{"compound": "amorphous oxide with a metal composition of In:Ga:Zn = 5:1:3", "system": "O atom (bonded to 1 In and 3 Zn; 3.35 Å from the defect) at interstitial H (charge +1; as a hydroxyl; nearest metals In at 2.5 Å, In at 2.6 Å, Zn at 2.6 Å, In at 2.7 Å and Zn at 2.7 Å)", "method": "r2SCAN", "remark": "not checked against measurements; a learned potential made the glass; without the cell's charged background, about 0.2 eV higher per unit of positive charge; with the core hole its sign may differ", "initial-state contribution to the O 1s binding energy shift from the average over O atoms in the defect-free film [eV]": -0.12, "initial-state O 1s core-level binding energy shift relative to the same atom in the defect-free structure [eV]": -0.07}
{"compound": "amorphous In-Ga mixed oxide with a molar In-to-Ga ratio of 2:1", "system": "O atom (neighbours Ga at 2.08 Å (which has 5 O), In at 2.17 Å (4 O), In at 2.25 Å (5 O), In at 2.32 Å (6 O); 3.05 Å from the defect) at an O vacancy (charge +2; the missing O was bonded to 3 In; nearest metals In at 2.3 Å, In at 2.6 Å, Ga at 2.9 Å, In at 3.3 Å and Ga at 3.4 Å)", "method": "r2SCAN", "remark": "not checked against measurements; a learned potential made the glass; without the cell's charged background, about 0.2 eV higher per unit of positive charge; with the core hole its sign may differ", "initial-state contribution to the O 1s binding energy shift from the average over O atoms in the defect-free film [eV]": 0.28, "initial-state O 1s core-level binding energy shift relative to the same atom in the defect-free structure [eV]": 0.40}
{"compound": "amorphous oxide with a metal composition of In:Ga:Zn = 4:1:1", "system": "O atom (bonded to 4 In; 3.24 Å from the defect) at an O vacancy (charge +2; the missing O was bonded to 4 In; nearest metals In at 2.2 Å, In at 2.4 Å, In at 2.5 Å, In at 2.7 Å and In at 3.6 Å)", "method": "r2SCAN", "remark": "not checked against measurements; a learned potential made the glass; without the cell's charged background, about 0.2 eV higher per unit of positive charge; with the core hole its sign may differ", "initial-state contribution to the O 1s binding energy shift from the average over O atoms in the defect-free film [eV]": 0.46, "initial-state O 1s core-level binding energy shift relative to the same atom in the defect-free structure [eV]": 0.15}
{"compound": "amorphous Ga-Zn mixed oxide with a molar Ga-to-Zn ratio of 1:1", "system": "O atom (neighbours Zn at 1.94 Å (which has 4 O), Zn at 2.03 Å (4 O), Zn at 2.03 Å (4 O), Zn at 2.06 Å (3 O); 2.98 Å from the defect) at interstitial H (charge -1; as H on metal; nearest metals Zn at 1.7 Å, Zn at 1.8 Å, Zn at 2.3 Å, Zn at 2.4 Å and Zn at 2.7 Å)", "method": "r2SCAN", "remark": "not checked against measurements; a learned potential made the glass; usually not the lowest form at this charge; includes a lasting rearrangement of the glass; without the cell's charged background, about 0.2 eV higher per unit of positive charge; with the core hole its sign may differ", "initial-state contribution to the O 1s binding energy shift from the average over O atoms in the defect-free film [eV]": -0.14, "initial-state O 1s core-level binding energy shift relative to the same atom in the defect-free structure [eV]": 0.65}
{"compound": "amorphous In-Ga-Zn oxide (In:Ga:Zn = 2:3:1)", "system": "O atom (bonded to 1 Ga and 1 Zn; to 2 Ga and 1 Zn without the defect; 1.50 Å from the defect) at interstitial H (charge -1; as a hydroxyl; nearest metals In at 2.3 Å, Ga at 2.5 Å, Ga at 2.6 Å, Ga at 2.7 Å and Zn at 3.0 Å)", "method": "r2SCAN", "remark": "not checked against measurements; a learned potential made the glass; metals trap two of the electrons, and in HSE06 such forms are almost never as stable as charge +1; includes a lasting rearrangement of the glass; without the cell's charged background, about 0.2 eV higher per unit of positive charge; with the core hole its sign may differ", "initial-state contribution to the O 1s binding energy shift from the average over O atoms in the defect-free film [eV]": -1.01, "initial-state O 1s core-level binding energy shift relative to the same atom in the defect-free structure [eV]": -1.02}
{"compound": "amorphous In-Zn mixed oxide with a molar In-to-Zn ratio of 1:5", "system": "O atom (bonded to 1 In and 2 Zn; to 1 In and 3 Zn without the defect; 3.37 Å from the defect) at an O vacancy (charge +2; the missing O was bonded to 3 In and 1 Zn; nearest metals In at 2.3 Å, In at 2.4 Å, In at 2.7 Å, Zn at 2.8 Å and Zn at 3.2 Å)", "method": "r2SCAN", "remark": "not checked against measurements; a learned potential made the glass; without the cell's charged background, about 0.2 eV higher per unit of positive charge; with the core hole its sign may differ", "initial-state contribution to the O 1s binding energy shift from the average over O atoms in the defect-free film [eV]": -0.09, "initial-state O 1s core-level binding energy shift relative to the same atom in the defect-free structure [eV]": 0.16}
{"compound": "amorphous In-Zn oxide (In:Zn = 5:1)", "system": "O atom (bonded to 3 In and 1 Zn; 3.28 Å from the defect) at interstitial H (charge +1; as a hydroxyl; nearest metals Zn at 2.3 Å, Zn at 2.3 Å, In at 2.5 Å, In at 2.6 Å and In at 2.7 Å)", "method": "r2SCAN", "remark": "not checked against measurements; a learned potential made the glass; without the cell's charged background, about 0.2 eV higher per unit of positive charge; with the core hole its sign may differ", "initial-state contribution to the O 1s binding energy shift from the average over O atoms in the defect-free film [eV]": 0.38, "initial-state O 1s core-level binding energy shift relative to the same atom in the defect-free structure [eV]": 0.10}
{"compound": "amorphous oxide with a metal composition of In:Ga:Zn = 1:1:4", "system": "O atom (bonded to 1 In, 1 Ga and 2 Zn; 2.73 Å from the defect) at an O vacancy (charge +2; the missing O was bonded to 1 In, 1 Ga and 2 Zn; nearest metals Zn at 2.1 Å, Zn at 2.3 Å, Ga at 2.3 Å, In at 2.6 Å and Ga at 2.9 Å)", "method": "r2SCAN", "remark": "not checked against measurements; a learned potential made the glass; without the cell's charged background, about 0.2 eV higher per unit of positive charge; with the core hole its sign may differ", "initial-state contribution to the O 1s binding energy shift from the average over O atoms in the defect-free film [eV]": 0.69, "initial-state O 1s core-level binding energy shift relative to the same atom in the defect-free structure [eV]": 0.26}
{"compound": "amorphous oxide with a metal composition of In:Ga:Zn = 1:2:1", "system": "O atom (bonded to 1 In, 2 Ga and 1 Zn; 2.79 Å from the defect) at an O vacancy holding one H (charge +1; as H on metal; the missing O was bonded to 1 In and 2 Ga; nearest metals Ga at 1.8 Å, In at 2.3 Å, Zn at 2.8 Å, Zn at 2.8 Å and Zn at 3.1 Å)", "method": "r2SCAN", "remark": "not checked against measurements; a learned potential made the glass; without the cell's charged background, about 0.2 eV higher per unit of positive charge; with the core hole its sign may differ", "initial-state contribution to the O 1s binding energy shift from the average over O atoms in the defect-free film [eV]": 0.63, "initial-state O 1s core-level binding energy shift relative to the same atom in the defect-free structure [eV]": -0.07}
{"compound": "amorphous oxide with a metal composition of In:Ga:Zn = 3:1:1", "system": "O atom (bonded to 2 In, 1 Ga and 1 Zn; 3.79 Å from the defect) at interstitial H (charge +1; as a hydroxyl; nearest metals In at 2.5 Å, Ga at 2.6 Å, In at 2.7 Å, In at 2.7 Å and In at 2.7 Å)", "method": "r2SCAN", "remark": "not checked against measurements; a learned potential made the glass; without the cell's charged background, about 0.2 eV higher per unit of positive charge; with the core hole its sign may differ", "initial-state contribution to the O 1s binding energy shift from the average over O atoms in the defect-free film [eV]": -0.56, "initial-state O 1s core-level binding energy shift relative to the same atom in the defect-free structure [eV]": -0.01}
{"compound": "amorphous In-Ga oxide (In:Ga = 1:5)", "system": "O atom (bonded to 3 Ga; 2.78 Å from the defect) at an O vacancy holding one H (charge +1; as H on metal; the missing O was bonded to 3 Ga; nearest metals Ga at 1.5 Å, Ga at 1.9 Å, Ga at 3.4 Å, Ga at 3.6 Å and Ga at 3.6 Å)", "method": "r2SCAN", "remark": "not checked against measurements; a learned potential made the glass; includes a lasting rearrangement of the glass; without the cell's charged background, about 0.2 eV higher per unit of positive charge; with the core hole its sign may differ", "initial-state contribution to the O 1s binding energy shift from the average over O atoms in the defect-free film [eV]": 0.47, "initial-state O 1s core-level binding energy shift relative to the same atom in the defect-free structure [eV]": 0.10}
{"compound": "amorphous oxide with a metal composition of In:Ga:Zn = 10:1:1", "system": "O atom (bonded to 2 In and 1 Ga; 3.47 Å from the defect) at an O vacancy holding one H (charge -1; as H on metal; the missing O was bonded to 3 In and 1 Ga; nearest metals In at 1.8 Å, Ga at 1.9 Å, In at 2.4 Å, In at 2.8 Å and In at 3.4 Å)", "method": "r2SCAN", "remark": "not checked against measurements; a learned potential made the glass; it may ionize in a larger cell; metals trap two of the electrons, and in HSE06 such forms are almost never as stable as charge +1; without the cell's charged background, about 0.2 eV higher per unit of positive charge; with the core hole its sign may differ", "initial-state contribution to the O 1s binding energy shift from the average over O atoms in the defect-free film [eV]": -0.02, "initial-state O 1s core-level binding energy shift relative to the same atom in the defect-free structure [eV]": -0.30}
{"compound": "amorphous In-Zn oxide (In:Zn = 1:1)", "system": "O atom (bonded to 1 In and 3 Zn; 3.49 Å from the defect) at an O vacancy holding one H (charge -1; as H on metal; the missing O was bonded to 1 In and 2 Zn; nearest metals Zn at 1.7 Å, In at 1.9 Å, Zn at 2.0 Å, Zn at 3.1 Å and Zn at 3.4 Å)", "method": "r2SCAN", "remark": "not checked against measurements; a learned potential made the glass; it may ionize in a larger cell; metals trap two of the electrons, and in HSE06 such forms are almost never as stable as charge +1; without the cell's charged background, about 0.2 eV higher per unit of positive charge; with the core hole its sign may differ", "initial-state contribution to the O 1s binding energy shift from the average over O atoms in the defect-free film [eV]": -0.43, "initial-state O 1s core-level binding energy shift relative to the same atom in the defect-free structure [eV]": -0.02}
{"compound": "amorphous In-Zn oxide (In:Zn = 2:1)", "system": "O atom (bonded to 2 In and 1 Zn; to 2 In and 2 Zn without the defect; 2.65 Å from the defect) at interstitial H (charge +1; as a hydroxyl; nearest metals Zn at 2.5 Å, In at 2.6 Å, In at 2.7 Å, In at 3.1 Å and Zn at 3.1 Å)", "method": "r2SCAN", "remark": "not checked against measurements; a learned potential made the glass; includes a lasting rearrangement of the glass; without the cell's charged background, about 0.2 eV higher per unit of positive charge; with the core hole its sign may differ", "initial-state contribution to the O 1s binding energy shift from the average over O atoms in the defect-free film [eV]": -0.47, "initial-state O 1s core-level binding energy shift relative to the same atom in the defect-free structure [eV]": -0.62}
{"compound": "amorphous In-Ga mixed oxide with a molar In-to-Ga ratio of 3:1", "system": "O atom (neighbours Ga at 2.04 Å (which has 5 O), In at 2.15 Å (6 O), In at 2.18 Å (6 O), In at 2.22 Å (6 O)), defect-free, quenched sample 5", "method": "r2SCAN", "remark": "not checked against measurements; a learned potential made the glass", "initial-state contribution to the O 1s binding energy shift from the average over O atoms in the defect-free film [eV]": 0.30}
{"compound": "amorphous In-Ga-Zn oxide (In:Ga:Zn = 1:4:1)", "system": "O atom (of a hydroxyl; neighbours Ga at 1.91 Å (which has 4 O), Ga at 1.98 Å (4 O); H at 0.988 Å; 0.99 Å from the defect) at interstitial H (charge -1; as a hydroxyl; nearest metals Ga at 2.5 Å, Ga at 2.5 Å, Ga at 2.7 Å, Ga at 2.9 Å and Zn at 2.9 Å)", "method": "r2SCAN", "remark": "not checked against measurements; a learned potential made the glass; metals trap two of the electrons, and in HSE06 such forms are almost never as stable as charge +1; includes a lasting rearrangement of the glass; without the cell's charged background, about 0.2 eV higher per unit of positive charge; with the core hole its sign may differ", "initial-state contribution to the O 1s binding energy shift from the average over O atoms in the defect-free film [eV]": 0.54, "initial-state O 1s core-level binding energy shift relative to the same atom in the defect-free structure [eV]": 0.63}